Simulation summary

formula  symmetry  system  theory  remark  result
FrLuTe2  P63/mmc  -  r²SCAN  -  formation energy from the elements -1.5 eV/atom
VW2MoSi8  P4/mmm  -  PET-OMat-S (machine-learned potential)  -  polycrystalline shear modulus in the Voigt-Reuss-Hill approximation 153.8 GPa; aggregate Young's modulus Y (VRH) 366.9 GPa; c11 338.1 GPa; c12 142.7 GPa; c13 100.5 GPa; c33 433.3 GPa
Li2HfZnIn2  I4mm  -  PET-OMAD-S (machine-learned potential)  -  polycrystalline shear modulus in the Voigt-Reuss-Hill approximation 30.77 GPa; aggregate Young's modulus Y (VRH) 77.29 GPa; highest Γ-point phonon frequency of the simulation cell 382.6 cm⁻¹; energy of mixing ΔE_mix (reference states: Li2HfZn3 and Li2HfIn3, both in space group P4/mmm) -0.620 meV atom⁻¹; isotropic Poisson ratio (VRH) 0.256; longitudinal sound speed in the polycrystalline material 3.500 km/s
ZrNbSi2  P21/m  -  r2SCAN+SOC  -  volume 16 Å³ per atom
CV2  P-3m1  applied [0001]–[1-100] shear of +3.6%  r²SCAN  without LO-TO splitting  top zone-centre optical mode 690 cm⁻¹
InVO2  R-3m  -  PET-OMat-S (machine-learned potential)  -  volume 14 Å³ per atom
Al5P3BiSb  R3m  -  AM05  -  N(E) within ~0.2 eV of EF 0.074 states/eV per atom
Ag2NaInBr4  P2/m  with the lattice vectors of K2NaInBr4  SevenNet-l3i5 (machine-learned potential)  without LO-TO splitting  top zone-centre optical mode 165 cm⁻¹
Mg2STe  R3m  -  HSE06  -  volume 28 Å³ per atom
PtZn3  P-6m2  -  PBEsol  -  volume 14 Å³ per atom
LaPtGe3  I4mm  uniaxial strain ∥ [001]: -1.5%  HSE06  -  calculated E_gap 0.0 eV
GaB2P3  P3m1  +1.6% biaxial strain in the (0001) plane  TM  -  volume 14 Å³ per atom
MoCo  P4/mmm  (001) biaxial strain, ε = -1%  LDA  -  N(E) within ~0.2 eV of EF 0.588 states/eV per atom; average band velocity magnitude at EF 5.824 10⁵ m/s; E_strain 4.018 meV atom⁻¹; half-trace of the in-plane stress tensor (compression negative) -5.298 GPa
Rb2TlInTe2  Pm  -  PBEsol  -  compression modulus 15 GPa
Zr2Mo2C3  R-3m  -  LDA  -  N(E) within ~0.2 eV of EF 0.390 states/eV per atom
CsKRb2Li4Te4  I4mm  (001) biaxial strain, ε = -1.5%  r²SCAN  -  ε(0) 8